## amorphous SiO₂ surface bearing 4.1 OH groups per nm², dimethylbis(methylcyclopentadienyl)hafnium adsorbed on a full inhibitor layer of acetic acid (bound by AcOH + OH* → C2H3O2* + H2O; 3.4 per nm²), 1.45 nm² cell
transition-state theory on r2SCAN+rVV10 results
remark: not checked against measurements; one patch of a glass that a learned potential made; the slab has a lower form; with estimated vibrations
Arrhenius activation energy of molecular desorption (250 °C): 0.76 eV
log10 of the prefactor of molecular desorption in s⁻¹ (250 °C): 18.4
log10 of the rate constant of molecular desorption in s⁻¹ (150 °C): 9.3
log10 of the rate constant of molecular desorption in s⁻¹ (250 °C): 11.0
log10 of the rate constant of molecular desorption in s⁻¹ (350 °C): 12.2

## clean (110) facet of W, Mo(C6H6)2 adsorbed, 1.13 nm² cell
transition-state theory on optB88-vdW//r2SCAN+rVV10 results
remark: not checked against measurements; a structure isn't fully relaxed; crowded by its periodic images; the adsorbed molecule has a nearly broken bond
Arrhenius activation energy of molecular desorption (250 °C): 4.25 eV
log10 of the rate constant of molecular desorption in s⁻¹ (150 °C): -31.5
log10 of the rate constant of molecular desorption in s⁻¹ (250 °C): -21.8
log10 of the rate constant of molecular desorption in s⁻¹ (350 °C): -15.2
log10 of the rate constant of molecular desorption in s⁻¹ (450 °C): -10.5

## amorphous Al₂O₃ surface bearing 7.2 OH groups per nm², Mo(CO)6 adsorbed on a full inhibitor layer of butyltrihydroxysilane (bound by Si(nBu)(OH)3 + OH* → SiC4H11O3* + H2O; 3.6 per nm²), less one molecule per cell,, 1.11 nm² cell
transition-state theory on optB88-vdW//r2SCAN+rVV10 results
remark: not checked against measurements; one patch of a glass that a learned potential made; the reference layer relaxed to a lower form; the slab has a lower form; with estimated vibrations
Arrhenius activation energy of molecular desorption (250 °C): 0.82 eV
log10 of the rate constant of molecular desorption in s⁻¹ (150 °C): 6.7
log10 of the rate constant of molecular desorption in s⁻¹ (250 °C): 8.5
log10 of the rate constant of molecular desorption in s⁻¹ (350 °C): 9.8

## amorphous HfO₂ surface bearing 6.7 OH groups per nm², MoO2Br2 adsorbed, 1.19 nm² cell
transition-state theory on r2SCAN+rVV10 results
remark: not checked against measurements; one patch of a glass that a learned potential made
Arrhenius activation energy of molecular desorption (250 °C): 1.90 eV
log10 of the prefactor of molecular desorption in s⁻¹ (250 °C): 18.4
log10 of the rate constant of molecular desorption in s⁻¹ (150 °C): -4.3
log10 of the rate constant of molecular desorption in s⁻¹ (250 °C): 0.1
log10 of the rate constant of molecular desorption in s⁻¹ (350 °C): 3.0
log10 of the rate constant of molecular desorption in s⁻¹ (450 °C): 5.1

## amorphous Si₃N₄ film surface with NH₂ and NH site densities of 4.3 and 4.3 nm⁻², respectively, RuO4 adsorbed on a full inhibitor layer of octylphosphonic acid (bound by OctPO3H2 + NH2* → PC8H18O3* + NH3; 4.3 per nm²), less one molecule per cell,, 1.16 nm² cell
transition-state theory on r2SCAN+rVV10 results
remark: not checked against measurements; one patch of a glass that a learned potential made; the reference layer relaxed to a lower form; the slab has a lower form; with estimated vibrations
Arrhenius activation energy of molecular desorption (250 °C): 0.29 eV
log10 of the prefactor of molecular desorption in s⁻¹ (250 °C): 15.4
log10 of the rate constant of molecular desorption in s⁻¹ (150 °C): 11.9
log10 of the rate constant of molecular desorption in s⁻¹ (250 °C): 12.6
log10 of the rate constant of molecular desorption in s⁻¹ (350 °C): 13.0

## bare TiN(100), bis(ethylcyclopentadienyl)ruthenium adsorbed on a full inhibitor layer of 1,2,4-triazole (bound by triazole → C2H2N3* + ½ H2; 5.6 per nm²), 1.78 nm² cell
transition-state theory on rev-vdW-DF2//r2SCAN+rVV10 results
remark: not checked against measurements; with estimated vibrations
Arrhenius activation energy of molecular desorption (250 °C): 0.83 eV
log10 of the rate constant of molecular desorption in s⁻¹ (150 °C): 8.4
log10 of the rate constant of molecular desorption in s⁻¹ (250 °C): 10.3
log10 of the rate constant of molecular desorption in s⁻¹ (350 °C): 11.5

## clean (0001) facet of Ru, RuO4 adsorbed on a full inhibitor layer of aniline (bound by aniline → C6H6N* + ½ H2; 1.9 per nm²), 1.57 nm² cell
transition-state theory on rev-vdW-DF2//r2SCAN+rVV10 results
remark: not checked against measurements; with estimated vibrations
Arrhenius activation energy of molecular desorption (250 °C): 4.07 eV
log10 of the rate constant of molecular desorption in s⁻¹ (150 °C): -31.3
log10 of the rate constant of molecular desorption in s⁻¹ (250 °C): -22.0
log10 of the rate constant of molecular desorption in s⁻¹ (350 °C): -15.7

## amorphous Ta₂O₅ surface bearing 4.7 OH groups per nm², bis(tert-butylimido)bis(dimethylamido)molybdenum adsorbed, 1.27 nm² cell
transition-state theory on r2SCAN+rVV10 results
remark: not checked against measurements; a lower, reacted state exists; crowded by its periodic images; one patch of a glass that a learned potential made; the slab has a lower form
Arrhenius activation energy of molecular desorption (250 °C): 1.78 eV
log10 of the prefactor of molecular desorption in s⁻¹ (250 °C): 21.9
log10 of the rate constant of molecular desorption in s⁻¹ (150 °C): 0.6
log10 of the rate constant of molecular desorption in s⁻¹ (250 °C): 4.7
log10 of the rate constant of molecular desorption in s⁻¹ (350 °C): 7.4
log10 of the rate constant of molecular desorption in s⁻¹ (450 °C): 9.4

## bare C54-phase TiSi₂(001), HfCl4 adsorbed on a full inhibitor layer of trimethoxy(propyl)silane (bound by Si(nPr)(OMe)3 → SiC5H13O2* + CH3O*; 1.3 per nm²), 1.57 nm² cell
transition-state theory on optB88-vdW//r2SCAN+rVV10 results
remark: not checked against measurements; the slab has a lower form; with estimated vibrations
Arrhenius activation energy of molecular desorption (250 °C): 1.29 eV
log10 of the rate constant of molecular desorption in s⁻¹ (150 °C): 2.3
log10 of the rate constant of molecular desorption in s⁻¹ (250 °C): 5.2
log10 of the rate constant of molecular desorption in s⁻¹ (350 °C): 7.2

## bare Pt(111), HfCl4 adsorbed on a full inhibitor layer of bis(dimethylamino)dimethylsilane (bound by SiMe2(NMe2)2 → SiC6H17N2* + ½ H2; 1.2 per nm²), 1.67 nm² cell
transition-state theory on rev-vdW-DF2//r2SCAN+rVV10 results
remark: not checked against measurements; with estimated vibrations
Arrhenius activation energy of molecular desorption (250 °C): 2.27 eV
log10 of the rate constant of molecular desorption in s⁻¹ (150 °C): -9.8
log10 of the rate constant of molecular desorption in s⁻¹ (250 °C): -4.7
log10 of the rate constant of molecular desorption in s⁻¹ (350 °C): -1.2